Calculated properties

Nb₆CP₂ (space group C2/m) by r²SCAN → ħω_p 3.91 eV, r.m.s. Fermi speed 4.66 ×10⁵ m/s, electrical resistivity times electron MFP 16.1 ×10⁻¹⁶ Ω m², min. plasma freq. 3.63 eV, maximum Drude plasma frequency 4.39 eV, ρλ product along the best axis 13.5 ×10⁻¹⁶ Ω m²
La₂Pt₆Sn (space group C2/m) by r²SCAN → ħω_p 3.11 eV, r.m.s. Fermi speed 4.26 ×10⁵ m/s, electrical resistivity times electron MFP 23.8 ×10⁻¹⁶ Ω m², min. plasma freq. 2.86 eV, maximum Drude plasma frequency 3.43 eV, ρλ product along the best axis 19.1 ×10⁻¹⁶ Ω m²
SrRh₃Ga₂ (space group P6/mmm) by r²SCAN → ħω_p 5.26 eV, r.m.s. Fermi speed 6.47 ×10⁵ m/s, electrical resistivity times electron MFP 12.9 ×10⁻¹⁶ Ω m², min. plasma freq. 3.44 eV, maximum Drude plasma frequency 7.70 eV, ρλ product along the best axis 6.69 ×10⁻¹⁶ Ω m²
Ba₆SnO₂ (space group C2/m) by r2SCAN+rVV10 → ħω_p 1.05 eV, r.m.s. Fermi speed 2.11 ×10⁵ m/s, electrical resistivity times electron MFP 104 ×10⁻¹⁶ Ω m², min. plasma freq. 0.85 eV, maximum Drude plasma frequency 1.24 eV, ρλ product along the best axis 76.7 ×10⁻¹⁶ Ω m²
Ni₃Bi₂ (space group P3̄m1) by r2SCAN+rVV10 → ħω_p 4.51 eV, r.m.s. Fermi speed 4.26 ×10⁵ m/s, electrical resistivity times electron MFP 10.9 ×10⁻¹⁶ Ω m², min. plasma freq. 3.62 eV, maximum Drude plasma frequency 4.90 eV, ρλ product along the best axis 9.55 ×10⁻¹⁶ Ω m²
BaCaZn2 (space group Amm2) by r²SCAN → ħω_p 3.41 eV, r.m.s. Fermi speed 4.41 ×10⁵ m/s, electrical resistivity times electron MFP 20.9 ×10⁻¹⁶ Ω m², min. plasma freq. 1.78 eV, maximum Drude plasma frequency 4.02 eV, ρλ product along the best axis 14.3 ×10⁻¹⁶ Ω m²
Sc2RhPt (space group Fm-3m) by r²SCAN → ħω_p 6.58 eV, r.m.s. Fermi speed 7.28 ×10⁵ m/s, electrical resistivity times electron MFP 8.58 ×10⁻¹⁶ Ω m²
CsCoOsP₂ (space group I4̄m2) by r²SCAN → ħω_p 2.51 eV, r.m.s. Fermi speed 4.12 ×10⁵ m/s, electrical resistivity times electron MFP 33.6 ×10⁻¹⁶ Ω m², min. plasma freq. 0.72 eV, maximum Drude plasma frequency 3.03 eV, ρλ product along the best axis 23.3 ×10⁻¹⁶ Ω m²
La2PdSi2 (space group C2/m) by r²SCAN → ħω_p 1.68 eV, r.m.s. Fermi speed 2.61 ×10⁵ m/s, electrical resistivity times electron MFP 50.7 ×10⁻¹⁶ Ω m², min. plasma freq. 1.30 eV, maximum Drude plasma frequency 1.97 eV, ρλ product along the best axis 41.9 ×10⁻¹⁶ Ω m²
MnVS₄ (space group P2/m) by r2SCAN+rVV10 → ħω_p 1.87 eV, r.m.s. Fermi speed 3.16 ×10⁵ m/s, electrical resistivity times electron MFP 46.8 ×10⁻¹⁶ Ω m², min. plasma freq. 0.98 eV, maximum Drude plasma frequency 2.31 eV, ρλ product along the best axis 30.2 ×10⁻¹⁶ Ω m²
PuWB₄ (space group Pbam) by r²SCAN → ħω_p 1.10 eV, r.m.s. Fermi speed 1.09 ×10⁵ m/s, electrical resistivity times electron MFP 51.0 ×10⁻¹⁶ Ω m², min. plasma freq. 0.43 eV, maximum Drude plasma frequency 1.55 eV, ρλ product along the best axis 28.1 ×10⁻¹⁶ Ω m²
Ti2WSi2 (space group P4/mbm) by r²SCAN → ħω_p 2.80 eV, r.m.s. Fermi speed 3.80 ×10⁵ m/s, electrical resistivity times electron MFP 24.9 ×10⁻¹⁶ Ω m², min. plasma freq. 2.76 eV, maximum Drude plasma frequency 2.81 eV, ρλ product along the best axis 24.1 ×10⁻¹⁶ Ω m²
rutile niobium dioxide by r²SCAN → ħω_p 4.60 eV, r.m.s. Fermi speed 4.43 ×10⁵ m/s, electrical resistivity times electron MFP 11.5 ×10⁻¹⁶ Ω m², min. plasma freq. 3.05 eV, maximum Drude plasma frequency 6.69 eV, ρλ product along the best axis 6.23 ×10⁻¹⁶ Ω m²
Y₃CoZn (space group P1̄) by r²SCAN → ħω_p 1.93 eV, r.m.s. Fermi speed 2.26 ×10⁵ m/s, electrical resistivity times electron MFP 31.8 ×10⁻¹⁶ Ω m², min. plasma freq. 1.25 eV, maximum Drude plasma frequency 2.47 eV, ρλ product along the best axis 19.9 ×10⁻¹⁶ Ω m²
Y₄SnS₂ (space group Cmcm) by r2SCAN+rVV10 → ħω_p 2.31 eV, r.m.s. Fermi speed 2.59 ×10⁵ m/s, electrical resistivity times electron MFP 26.0 ×10⁻¹⁶ Ω m², min. plasma freq. 1.81 eV, maximum Drude plasma frequency 2.61 eV, ρλ product along the best axis 21.4 ×10⁻¹⁶ Ω m²
CaAg₂Ge₂ (space group P4/nmm) by r²SCAN → ħω_p 5.03 eV, r.m.s. Fermi speed 7.31 ×10⁵ m/s, electrical resistivity times electron MFP 14.9 ×10⁻¹⁶ Ω m², min. plasma freq. 4.40 eV, maximum Drude plasma frequency 5.32 eV, ρλ product along the best axis 13.2 ×10⁻¹⁶ Ω m²
Mg₂Ag₉Zn (space group P4/mmm) by r²SCAN → ħω_p 8.29 eV, r.m.s. Fermi speed 12.9 ×10⁵ m/s, electrical resistivity times electron MFP 9.50 ×10⁻¹⁶ Ω m², min. plasma freq. 8.24 eV, maximum Drude plasma frequency 8.38 eV, ρλ product along the best axis 9.47 ×10⁻¹⁶ Ω m²
Li3Sr3Ni4N4 (space group Immm) by r²SCAN → ħω_p 2.67 eV, r.m.s. Fermi speed 3.36 ×10⁵ m/s, electrical resistivity times electron MFP 24.9 ×10⁻¹⁶ Ω m², min. plasma freq. 0.48 eV, maximum Drude plasma frequency 4.51 eV, ρλ product along the best axis 8.84 ×10⁻¹⁶ Ω m²
Ba₂Au₅In₃ (space group P4̄m2) by r²SCAN → ħω_p 4.25 eV, r.m.s. Fermi speed 7.36 ×10⁵ m/s, electrical resistivity times electron MFP 21.6 ×10⁻¹⁶ Ω m², min. plasma freq. 2.28 eV, maximum Drude plasma frequency 4.95 eV, ρλ product along the best axis 16.4 ×10⁻¹⁶ Ω m²
Ba₃Au₄Ga₄ (space group Immm) by r²SCAN → ħω_p 3.56 eV, r.m.s. Fermi speed 4.43 ×10⁵ m/s, electrical resistivity times electron MFP 18.8 ×10⁻¹⁶ Ω m², min. plasma freq. 2.49 eV, maximum Drude plasma frequency 4.04 eV, ρλ product along the best axis 14.8 ×10⁻¹⁶ Ω m²
Sc4MgAg5 (space group P4/mmm) by r²SCAN → ħω_p 4.68 eV, r.m.s. Fermi speed 5.04 ×10⁵ m/s, electrical resistivity times electron MFP 12.2 ×10⁻¹⁶ Ω m², min. plasma freq. 4.45 eV, maximum Drude plasma frequency 4.78 eV, ρλ product along the best axis 11.6 ×10⁻¹⁶ Ω m²
ThCr2Si2-type LaCo2Si2 (space group I4/mmm) by r²SCAN → ħω_p 3.50 eV, r.m.s. Fermi speed 3.59 ×10⁵ m/s, electrical resistivity times electron MFP 15.7 ×10⁻¹⁶ Ω m², min. plasma freq. 3.20 eV, maximum Drude plasma frequency 4.04 eV, ρλ product along the best axis 12.3 ×10⁻¹⁶ Ω m²
Zr₂Cu₂Ag (space group P4/mbm) by r²SCAN → ħω_p 3.29 eV, r.m.s. Fermi speed 2.77 ×10⁵ m/s, electrical resistivity times electron MFP 13.2 ×10⁻¹⁶ Ω m², min. plasma freq. 2.75 eV, maximum Drude plasma frequency 4.15 eV, ρλ product along the best axis 8.45 ×10⁻¹⁶ Ω m²
TiCrGe (space group P6̄2m) by r²SCAN → ħω_p 3.04 eV, r.m.s. Fermi speed 3.52 ×10⁵ m/s, electrical resistivity times electron MFP 20.3 ×10⁻¹⁶ Ω m², min. plasma freq. 1.29 eV, maximum Drude plasma frequency 4.94 eV, ρλ product along the best axis 8.19 ×10⁻¹⁶ Ω m²